Calculated properties

* hydroxylated m-HfO2(-111) (2.3 terminal OH/nm², 2.3 bridging OH/nm²), bis(ethylcyclopentadienyl)ruthenium adsorbed on a full inhibitor layer of (dimethylamino)trimethylsilane (bound by SiMe3(NMe2) + H* → SiC3H9* + C2H7N; 3.1 per nm²), 1.31 nm² supercell: transition-state theory on optB88-vdW//r2SCAN+rVV10 (remark: not checked against measurements; crowded by its periodic images; with estimated vibrations) 150 °C rate constant for desorption as the intact molecule, as log10(k/s⁻¹) 9.4, 250 °C rate constant for desorption as the intact molecule, as log10(k/s⁻¹) 11.1, 350 °C rate constant for desorption as the intact molecule, as log10(k/s⁻¹) 12.2